Calculated properties

CoPtNi2Ag4 (I4mm) by DFT (PBEsol) (remark: without LO-TO splitting) → highest zone-center phonon frequency 227 cm-1
PuGe3 (Pm-3m) by DFT (r2SCAN) (remark: not the ground state; doubtful) → Poisson's ratio (Hill average) 0.307, longitudinal speed of sound in a polycrystal 3.622 km/s, transverse speed of sound in a polycrystal 1.909 km/s, elastic Debye temperature 236.2 K
V2IrCo (R-3m) by HSE12s (remark: not the ground state) → net magnetic moment 0.89 μB/atom
Sc2Sb2Se3Te3 (Imm2) by AM05 (remark: doubtful) → density of states within about 0.2 eV of the Fermi level 0.500 states/eV per atom
SrAsH (R3m) by hybrid DFT (HSE06) → onset of strong absorption (10 per μm) 2.576 eV, reflectance at 589 nm 22.45 %, refractive index at 589 nm 2.801, extinction coefficient at 589 nm 0.000, refractive index at 193 nm 2.315, extinction coefficient at 193 nm 1.456
HfTiTl4Al6 (Amm2) by rMS-RPBEl (remark: doubtful: it includes the strain energy of another functional's geometry) → energy relative to the I-42m order -0.728 meV/atom
Hg7Cu (Cmmm) by HISS → density of states within about 0.2 eV of the Fermi level 0.245 states/eV per atom
K2InH5 (P4/mmm) by DFT (LDA) → bulk modulus 21 GPa
La2HfRh4Ge3 (P-4m2), ε_biax = -1% in the (100) plane by DFT (PBEsol) → density of states within about 0.2 eV of the Fermi level 0.511 states/eV per atom, energy relative to the unstrained cell 2.326 meV/atom, mean in-plane stress, positive in tension -1.908 GPa
ordered Ta0.25Nb1.75N (P3m1) by MACE-MPA-0 (machine-learned potential) → bulk modulus 246 GPa
ordered GeSe0.25Te0.75 (Cm) by SG4 → lowest optical phonon at the zone centre (negative if imaginary) 58.69 cm⁻¹
chalcopyrite ZnGeAs2 (I-42d), at 0.5 GPa by hybrid DFT (HSE06) → lattice constant a 5.681 Å, lattice constant c 11.18 Å, density 5.297 g/cm³, mean distance to the nearest neighbour 2.441 Å, shortest distance from Zn to its first shell of neighbours 2.460 Å, longest distance from Zn to its first shell of neighbours 2.460 Å; vs experiment: ZnGeAs2 (chalcopyrite, I-42d) at ambient pressure: a = 5.672, c = 11.153 Å (298 K), density = 5.32 g/cm³
TaPt3Se8 (C2/m), uniaxial [001] strain of -1.6% by DFT (r2SCAN) → density of states within about 0.4 eV of the Fermi level 0.255 states/eV per atom
Zn4SSePo2 (I-42m), +3% uniaxial strain along [110] by DFT (PBEsol) → calculated band gap 0.00 eV
Se (R-3m), under 4 GPa by r²SCAN+D3(BJ) → lattice constant a 3.303 Å, lattice constant c 14.80 Å, density 5.628 g/cm³, mean distance to the nearest neighbour 2.149 Å, shortest distance from Se to its first shell of neighbours 2.149 Å, longest distance from Se to its first shell of neighbours 2.149 Å; vs experiment: Se (P3121) at ambient pressure: density = 4.82 g/cm³ (298 K)
MnSeO4 (Cmcm), -2.25% biaxial strain in (001), no Poisson relaxation by DFT (PBEsol) → largest spin moment on one atom 4.418 μB, energy relative to the unstrained cell 8.473 meV/atom, mean in-plane stress, positive in tension -4.329 GPa; vs experiment: unstrained MnSeO4 (α, NiSO4 type, Cmcm): ordered moment = 4.76 μB (for Mn, 5 K, neutron diffraction)